Q: What does DD-PBE0 give for an interstitial O2 molecule in amorphous InGaZnO4 of low density (5.24 g/cm³) (at a site beside a void where it rests at charge 0 as a triplet O2 molecule, with O bonded to no metal, and O bonded to Zn at 2.40 Å) (remark: a learned potential made the glass; not checked against measurements, and a related check on crystals missed; one site in one model)?
A: The transition level below conduction band (0/-2) is 0.87 eV, the transition level below conduction band (0/-1) is 1.09 eV and the transition level below conduction band (-1/-2) is 0.65 eV.